At the HSE06 level, In<sub>2</sub>LiNaO<sub>4</sub> (space group No. 82) (remark: doubtful: it includes the strain energy of another functional's geometry) shows an energy of mixing from NaInO2 and LiInO2 in the I-42d structure of 18.61 meV/atom.